HSE06 run on monoclinic hafnium dioxide, In–S defect pair (In(Hf)–S(O)) (remark: a level of In_Hf–S_O may be missing) finished: metastable (1+/0) charge transition level above the VBM = 2.72 eV, metastable (1+/0) charge transition level below the CBM = 2.97 eV, metastable (0/1−) charge transition level above the VBM = 1.65 eV, metastable (0/1−) charge transition level below the CBM = 4.04 eV